DFT results

## Cr1 N3 Sr2 (001) [P1̄], top layer N, then Sr, from the bulk band edges
DFT-r2SCAN results
E_vac − E_VBM: 3.27 eV

## Cl6 Li1 Nb1 [R3̄], missing Li atom, growth conditions giving the lowest defect formation energy
r2SCAN+rVV10 with HSE06 band edges results
remark: The perfect crystal gains by a distortion that a defect or a carrier set off in another calculation, so it is probably unstable at 0 K, and these numbers are for the undistorted form
formation energy at the VBM for charge state +1: 0.71 eV
formation energy at the VBM for charge state 0: 1.43 eV
formation energy at the VBM for charge state -1: 2.35 eV